Calculated properties

Al₈Mo₂Ti [Cm, #8], substitutional tungsten impurity at the molybdenum site (next to 12 Al), on 1 of 10 sublattice sites
functional: HSE
remark: doubtful: it includes the strain energy of another functional's geometry
substitution energy: 0.67 eV